Calculated properties

formula; space group; system; method; remark; result
Rh/Al(100) (single adatom); -; -; r2SCAN+rVV10; "this method missed its lab check on metal adatoms; the adatom is metastable, as it's lower once it enters or rearranges the surface; the adatom is partly embedded, or the surface buckles under it"; E_ads (vs. isolated atom, negative = bound) -7.116 eV
the reaction TaNI3* → TaI3* + N* on N-terminated ε-TaN(10-11); -; -; RPBE//rev-vdW-DF2; -; intrinsic activation energy of the surface step, from the adsorbed reactant 2.65 eV
clean (110)-oriented AlSb surface; -; "reaction H2S(g) → SH* + H* (dissociative adsorption; SH goes to the Al atom and H to the Sb atom) at two bonded surface atoms (bare Al and bare Sb), A = 1.61 nm² per surface cell"; transition-state theory on rev-vdW-DF2//r2SCAN+rVV10; r2SCAN+rVV10 missed its lab check on barriers; "base-10 logarithm of the per-site rate (s⁻¹, per free site) of barrier crossing from the gas at 1 Torr and 400 °C 3.1; base-10 logarithm of the per-site rate (s⁻¹, per free site) of barrier crossing from the gas at 1 Torr and 550 °C 3.1; base-10 logarithm of the per-site rate (s⁻¹, per free site) of barrier crossing from the gas at 1 Torr and 700 °C 3.0; log10(k/s⁻¹) from the adsorbed state at 400 °C 7.7; log10(k/s⁻¹) from the adsorbed state at 550 °C 8.7; log10(k/s⁻¹) from the adsorbed state at 700 °C 9.4"
clean InN(10-10); -; "reaction GaCl3(g) → GaCl2* + Cl* (dissociative adsorption; GaCl2 goes to the In atom and Cl to the N atom) at two top atoms that face each other across a trough (bare In and bare N), 1.61 nm² cell"; r2SCAN+rVV10; a carrier lies partly on the slab's underside; "ZPE(TS) − ZPE(adsorbed state) -0.05 eV; ZPE contribution to the saddle-point energy relative to the separated reactants -0.01 eV; zero-point vibrational energy (ZPVE) correction to the adsorption energy of the reactant before it reacts 0.03 eV; ZPE(product) − ZPE(separated reactants) 0.01 eV"
Mg diffusion in bulk hcp Ru; -; -; r2SCAN; this method missed its lab check; E_m of the Mg–vacancy complex on Ru sites 2.34 eV
monoclinic zirconium dioxide; P21/c, monoclinic; Y–Hf complex (Y_{Zr}–Hf_{Zr}), charge +1, spin 1, about C1 symmetry, nucleus: Zr with 7 O at 2.09 to 2.18 Å, 2.18 Å from the atom with the most spin; HSE06; the isotropic part lacks core polarization; b(⁹¹Zr) (axial hf coupling, A∥ = a + 2b) 0.22 MHz
product complex (PC) for the ligand exchange MoF5(g) + BCl3(g) → MoClF4(g) + BCl2F(g); -; doublet state; ωB97X-D3(BJ); -; "B-F bond distance (bond that forms during the reaction) 1.36 angstrom; boron-fluorine bond order from Mayer analysis for the bond that the reaction forms 1.00"
an O vacancy with 2 N in place of 2 O beside it near the interface of orthorhombic Hf0.5Zr0.5O2(100) on amorphous Al2O3; -; 0.0 Å into the amorphous Al2O3 from interface 1; HSE06; "one site in one model; the defect moves or rebonds away from this site"; total spin magnetic moment (q = -2) 0.00 Bohr magnetons
CH3CHOH adsorbed on Rh(111) precovered with 2.5 Me-amd per nm²; -; 1.57 nm² cell, Me-amd: N,N'-dimethylacetamidinate; rev-vdW-DF2; -; "d(C_ads–Rh_surf), shortest 2.08 angstrom; d(O_ads–Rh_surf), shortest 2.25 angstrom; largest C-H bond length inside the adsorbate 1.11 angstrom; C-C bond length of the adsorbed species 1.51 angstrom; C–O bond distance in the adsorbate 1.46 angstrom; O–H bond distance in the adsorbate 0.99 angstrom"
Pt on W's site in amorphous Ru46W28N26; -; mean over sites; r2SCAN; "not checked against measurements; a learned potential made the glass; only 2 sites gave a value"; site-substitution energy against elemental bulk Pt and W 1.28 eV
monoclinic HfO2; P21/c; F on O's site next to Ti on Hf's site, charge -1, spin 1, on the O site with 3 Hf at a mean 2.08 Å, about C1 symmetry, nucleus: O with 3 Hf at 2.10 to 2.19 Å and 1 Ti at 2.23 Å, 2.23 Å from the atom with the most spin; r2SCAN on HSE06 geometries; in a test radical the isotropic part was over 25% off the all-electron value; "isotropic hyperfine parameter a for ¹⁷O -0.31 MHz; ¹⁷O anisotropic hfi parameter (A∥ − a)/2 -1.14 MHz"
Mg interstitial in a-Zn2SiO4; -; in the 0 charge state, mean over the most stable site of each cell; DD-PBE0 on r2SCAN geometries; "not checked against measurements; a learned potential made the glass; charge or spin leaves the guest in some cells"; solution energy relative to a free Mg atom -3.42 eV
CH3CH2I* dissociating into CH2CH2I* and H* on Mo (110) precovered with 1.1 methylbenzene per square nanometre; -; in-plane cell area 1.75 nm²; rev-vdW-DF2; "this method missed its lab check on clean surfaces' barriers; an adsorbed state may be short-lived; the path may rise further; only an estimate, as no saddle converged; further bonds break past the saddle; the top lies below the separated reactants or products"; reverse activation barrier from the separately adsorbed products -0.01 eV
the transition state of the gas-phase abstraction W((CH3)3CN)2(N(CH3)2)2 + H → W((CH3)3CN)2(CH3NCH2)(N(CH3)2) + H2; -; doublet path; ωB97X-D3(BJ); -; "d(C–H) of the breaking bond 1.27 angstrom; Mayer bond order (MBO) of the C–H bond being broken 0.61; H–H bond-forming distance 1.06 angstrom; MBO of the forming H–H bond 0.35"
step P(CH3)2* → PCH3* + CH3* on the θ phase of CuAl2, (101) facet, Al/Cu-terminated; -; -; r2SCAN+rVV10//rev-vdW-DF2; not checked against measurements; ΔE_rxn (species adsorbed separately) 0.02 eV
wurtzite gallium(III) nitride; P63mc, hexagonal; F–Sc complex (F_{i}–Sc_{Ga}), total magnetization (μB): 1 for q = 0, 0 for q = -1; HSE06 + one-dimensional multiphonon theory; "one charge is never the lowest (negative U); from an extrapolated curve; other routes probably dominate; such values missed their lab check badly, and real capture can be far faster"; "hole capture cross section by direct multiphonon emission at room temperature for the defect in charge state -1 5.7e-17 cm²; hole capture cross section by direct multiphonon emission at 150 K for the defect in charge state -1 8.9e-18 cm²; hole capture cross section by direct multiphonon emission at 450 K for the defect in charge state -1 1.2e-16 cm²; hole trapping coefficient at room temperature via direct multiphonon emission, trap charge state -1 prior to capture 5.7e-10 cm³/s; thermal activation energy of σ_p near 300 K, hole capture by the defect in charge state -1 0.06 eV"